Simulation summary

Crystal, Symmetry, System, Method, Remark, Result, experiment
SnSi5C6, "P3m1, trigonal", "Al_Sn defect, site fraction 1/4", SevenNet-l3i5 (machine-learned potential), -, ΔE_sub -2.62 eV, -
MgZn5O6, "P3m1, trigonal", "Li_i⁰ defect, 36 atoms per supercell", GGA-PBE, -, largest host-atom relaxation distance 0.183 Å, -
lithium aluminium oxide, "P4_12_12, tetragonal", "(001)-oriented surface, film thickness 4.7 Å", GGA-PBEsol, -, conduction band minimum below the vacuum level 2.59 eV, -
WS2, -, "neutral W vacancy in a sheet, 36-atom cell, S-rich", DFT-LDA, doubtful: it includes the strain energy of another functional's geometry, E_f 4.09 eV, -
Ge3CSi6, "Cm, monoclinic", -, GGA-PBEsol, -, volume 18.7 Å3/atom, -
CsCl-type HfCo, -, "(110)-oriented surface, film thickness 4.4 Å", GGA-PBEsol, -, work function 3.85 eV, -
ordered GaTe0.5Se0.5, "P-6m2, hexagonal", "H_i⁰ defect, 32-atom cell, chemical potentials of the pure elements", PBE+D3(BJ), doubtful, E_f 1.43 eV, -
GeSi2N4, "Pm, monoclinic", "V_N⁰ defect (site 3 of 8), 28 atoms per supercell", GGA-PBEsol, doubtful, net magnetic moment of the simulation cell (spin only) 0.500 μ_B; highest spin magnetic moment among all atomic sites 0.034 μ_B, -
anatase hafnium(IV) oxide, -, "Nb_Hf defect, (001)-oriented, in-plane biaxial strain of -0.5%, 1 of 10 sites doped", MACE-MPA-0+D3(BJ) (machine-learned potential), -, ΔE_sub 3.42 eV, -
NaCl-type strontium monosulfide, -, "(001)-oriented surface, film thickness 9.0 Å", PBE+D3(BJ), -, surface energy 0.59 J/m^2, -
indium monoantimonide-I, -, "Sb_In⁰ defect, In-rich limit, 32-atom supercell", GGA-PBE, -, E_f 1.48 eV, -
TaWMo2N4, "P3m1, trigonal", "V_Ta⁰ defect, 32-atom cell, chemical potentials of the pure elements", DFT-LDA, doubtful: it includes the strain energy of another functional's geometry, E_f 1.12 eV, -
MnFe6, C2/m, -, GGA-PBE, -, net magnetic moment μ 1.99 μB/atom, -
LiPdAgIn, F-43m, "(110) surface, 4.5 Å film", GGA-PBEsol, -, work function 4.14 eV, -
Co3Ag, "Pm-3m, cubic", -, GGA-PBEsol, -, density of states within about 0.4 eV of the Fermi energy 1.185 states/eV per atom; spin polarisation of the electronic states near the Fermi level -75.98 %; highest spin magnetic moment among all atomic sites 1.723 μ_B; mixing energy relative to Ag and Co in the Fm-3m structure 347.8 meV per atom, -
anhydrite (CaSO4), Cmcm, -, PBEsol+D3(BJ), doubtful: it includes the strain energy of another functional's geometry, formation energy from the elements -2.41 eV/atom, "formation enthalpy -1434.5 kJ/mol, or -2.4779 eV/atom (298 K, anhydrous)"